{"compound": "tetragonal BaO2", "space_group": "I4/mmm", "system": "-1.5% uniaxial strain along [110]", "method": "DFT-PBEsol", "hole mass (harmonic mean over directions) [m_e]": 3.038, "energy relative to the unstrained cell [meV/atom]": 1.886, "uniaxial stress, positive in tension [GPa]": -2.324}
{"compound": "orthorhombic Co3Ag3Al2", "space_group": "Fmmm, orthorhombic", "method": "DFT-r2SCAN", "remark": "doubtful: it includes the strain energy of another functional's geometry", "formation energy [eV per atom]": 0.13}
{"compound": "orthorhombic CsBC7", "space_group": "Amm2, orthorhombic", "method": "HSE06@PBE", "calculated smallest direct gap [eV]": 0.676}
{"compound": "Sn2TiSiO8", "space_group": "Cmm2", "method": "PBE0", "calculated band gap [eV]": 4.45}
{"compound": "tetragonal Al5N3As2", "space_group": "I-4m2, tetragonal", "method": "DFT-PBE", "density [g/cm³]": 3.685, "mean distance to the nearest neighbour [Å]": 2.100, "lattice constant a [Å]": 3.528, "lattice constant c [Å]": 23.66, "mean distance from the N site to its 4 nearest neighbours [Å]": 1.986}
{"compound": "trigonal MgZn2O3", "space_group": "P3m1, trigonal", "system": "P3m1 order with 17% unlike pairs", "method": "PBE+D3", "formation energy [eV per atom]": -1.88}
{"compound": "monoclinic TaWMo2", "space_group": "P2/m, monoclinic", "system": "+2% biaxial strain in the (001) plane", "method": "revPBE", "remark": "doubtful", "energy relative to the unstrained cell [meV/atom]": 16.70}
{"compound": "orthorhombic Mg2Sn2STe3", "space_group": "Pmmm, orthorhombic", "method": "DFT-PBEsol", "formation energy [eV per atom]": -0.58}
{"compound": "hexagonal W3ReSe8", "space_group": "P-6m2, hexagonal", "system": "at 4.5 GPa", "method": "r²SCAN+rVV10", "density of states within about 0.4 eV of the Fermi level [states/eV per atom]": 0.249}
{"compound": "trigonal Cd3Zn3Se2Te4", "space_group": "P3m1, trigonal", "system": "+3% uniaxial strain along [1-100]", "method": "DFT-PBE", "volume [Å³ per atom]": 30.8}
{"compound": "MgSiO3", "space_group": "R3c", "system": "+3% uniaxial strain along [0001], other dimensions held", "method": "DFT-PBEsol", "energy relative to the unstrained cell [meV/atom]": 8.317, "uniaxial stress, positive in tension [GPa]": 10.22}
{"compound": "monoclinic HfTaSe4", "space_group": "C2/m, monoclinic", "method": "PET-OMat-S (machine-learned potential)", "remark": "doubtful: it includes the strain energy of another functional's geometry", "formation energy [eV per atom]": -1.02}